First-principles data

When Ba3HfTi2O9 (Cmm2) is calculated with GGA-PBE, the directional harmonic mean hole mass ⟨1/mh*⟩⁻¹ is 1.149 m_0.

When Cd1 Mn1 S1 Se1 (No. 8) is calculated with r²SCAN (remark: doubtful), the directional harmonic mean hole mass ⟨1/mh*⟩⁻¹ is 1.125 m_0.

We ran PBEsol+D3(BJ) on TeBr2 (tellurium(II) bromide) (No. 136) (at 1 GPa) and found that its directional harmonic mean hole mass ⟨1/mh*⟩⁻¹ is 0.542 m_0.

We ran GGA-PBEsol on Hg1 Mg5 S1 Se3 Te2 (No. 8) (-2.4% biaxial strain in the (100) plane) and found that its directional harmonic mean hole mass ⟨1/mh*⟩⁻¹ is 0.416 m_0, its energy difference ΔE with respect to the unstrained lattice is 5.724 meV per atom and its average in-plane normal stress (+ tensile, − compressive) is -1.346 GPa.

We ran GGA-PBEsol on Li2BiNbO6 (R-3) and found that its directional harmonic mean hole mass ⟨1/mh*⟩⁻¹ is 2.154 m_0.

When Be3Zn3SSe5 (P3m1) is calculated with LAK, the directional harmonic mean hole mass ⟨1/mh*⟩⁻¹ is 0.495 m_0.

When the indium gallium aluminum nitride In3GaAl2N6 (No. 156) (+1.2% biaxial strain in the (11-20) plane) is calculated with GGA-PBEsol, the directional harmonic mean hole mass ⟨1/mh*⟩⁻¹ is 0.267 m_0, the energy difference ΔE with respect to the unstrained lattice is 3.434 meV per atom and the average in-plane normal stress (+ tensile, − compressive) is 3.635 GPa.

We ran r²SCAN on otavite (CdCO3) (R-3c) (+0.75% biaxial strain in the (10-10) plane) (remark: doubtful) and found that its directional harmonic mean hole mass ⟨1/mh*⟩⁻¹ is 1.658 m_0.